Computed values

Task: estimate the HSE06 result for the (101) facet of TlSe-type KInS2 (12.6-Å-thick slab).
Answer: electron affinity (EA) 2.07 eV

Task: estimate the HSE06 result for a two-dimensional crystal of monoclinic TlGeF2Br (P2_1/m) (layer number N = 1) (remark: doubtful: the cell may not be fully relaxed).
Answer: electron affinity (EA) 2.54 eV

Task: estimate the PBEsol result for Cl replacing Br (ClBr) (next to 3 Mn) in a sheet of PbMn2Br6 (1 of 18 replaced).
Answer: electron affinity (EA) 4.29 eV

Task: estimate the r2SCAN+D3(BJ)-ATM+SOC result for the (11-20) facet of rhombohedral cesium tribromide (R-3m) (9.6-Å-thick slab).
Answer: electron affinity (EA) 4.29 eV

Task: estimate the PBEsol result for the (10-11) facet of trigonal PdTl2F6 (P-3m1) (10.4-Å-thick slab).
Answer: electron affinity (EA) 5.77 eV

Q: What does HSE06+D3 give for a two-dimensional crystal of monoclinic arsenic(III) oxide (C2) (3 monolayers)?
A: The electron affinity (EA) is 1.75 eV.

Q: What does mTASK give for the (110) facet of monoclinic Sr2CaIn2As4 (C2/m) (8.1-Å-thick slab)?
A: The electron affinity (EA) is 3.11 eV.

Task: estimate the HSE06 result for the (100) facet of tetragonal sodium tetraiodoaluminate (I-4) (10.7-Å-thick slab).
Answer: electron affinity (EA) 2.33 eV

Q: What does r2SCAN+SOC give for the (110) facet of cubic K2NaIrH6 (Fm-3m) (11.3-Å-thick slab)?
A: The electron affinity (EA) is 1.78 eV.

Q: What does HSE06 give for the (10-10) surface of Sr2MgS3 (P-3m1) (3.5 Å film)?
A: The electron affinity (EA) is 2.55 eV.

Task: estimate the TASK result for the (100) facet of monoclinic Mg3MoN4 (C2/m) (9.0-Å-thick slab).
Answer: electron affinity (EA) 1.56 eV

Q: What does r2SCAN give for the (100) facet of tetragonal Ba4PBiO (I4mm) (10.2-Å-thick slab)?
A: The electron affinity (EA) is 1.41 eV.

Task: estimate the LDA result for a (010) film of Ca2MnO4 (about 14 Å thick (on the ordered crystal's own axes), with Pb for the outermost Ca).
Answer: electron affinity (EA) 4.18 eV

Q: What does vdW-DF give for a two-dimensional crystal of monoclinic Mo3S5Te (Cm) (layer number N = 1) (remark: doubtful)?
A: The electron affinity (EA) is 3.66 eV.

Task: estimate the r2SCAN result for the (010) facet of monoclinic PbCd2SeTe2 (Cm) (9.0-Å-thick slab).
Answer: electron affinity (EA) 3.49 eV

Q: What does HSE06 give for the (100) facet of orthorhombic bismuth oxysulfide (Pnnm) (3.8-Å-thick slab)?
A: The electron affinity (EA) is 2.98 eV.

Q: What does r2SCAN give for the (11-20) facet of rhombohedral RbGdO2 (R-3m) (3.5-Å-thick slab)?
A: The electron affinity (EA) is 1.12 eV.

Task: estimate the PBEsol result for the (001) facet of monoclinic Pb2STe (C2/m) (14.3-Å-thick slab).
Answer: electron affinity (EA) 3.66 eV

Q: What does LDA give for the (010) facet of orthorhombic Ta3O7F (Cmmm) (16.0-Å-thick slab)?
A: The electron affinity (EA) is 3.67 eV.

Task: estimate the r2SCAN+rVV10 result for the (11-20) facet of trigonal LaCuS2 (P3m1) (6.1-Å-thick slab).
Answer: electron affinity (EA) 2.60 eV

Task: estimate the MS0 result for the (11-20) facet of rhombohedral K2Na2HgAs2 (R-3m) (5.3-Å-thick slab).
Answer: electron affinity (EA) 1.88 eV

Task: estimate the MVS result for a two-dimensional crystal of triclinic NbReS4 (P-1) (2 monolayers).
Answer: electron affinity (EA) 6.11 eV

Task: estimate the HSE06+D3 result for a two-dimensional crystal of monoclinic NaH2I (P2_1/m) (2 monolayers) (remark: doubtful: the cell may not be fully relaxed).
Answer: electron affinity (EA) 1.14 eV

Task: estimate the HSE12+SOC result for the (100) facet of tetragonal SrTiN2 (P4/nmm) (13.5-Å-thick slab).
Answer: electron affinity (EA) 1.38 eV